r2SCAN+rVV10 predicts that atomic Br adsorbed on Ru(0001), with a quarter layer of O in hcp hollows (2×2) (coverage 0.99 per nm²) has a shortest bond from adsorbate Br to surface Ru of 2.60 Å.
r2SCAN meta-GGA predicts that an O atom (bonded to 3 Ga; to 1 In and 2 Ga without the defect; 3.14 Å from the defect) at interstitial H (charge -1; as a hydroxyl; nearest metals Ga at 2.4 Å, In at 2.7 Å, In at 2.8 Å, In at 2.8 Å and In at 3.2 Å) in amorphous In-Ga-O with In:Ga = 2:1 (remark: such values missed their lab check; a learned potential made the glass; it may ionize in a larger cell; metals trap two of the electrons, and in HSE06 such forms are almost never as stable as charge +1) has a quadrupole coupling C_Q of ¹⁷O of 5.32 MHz and a field-gradient asymmetry η of 0.39.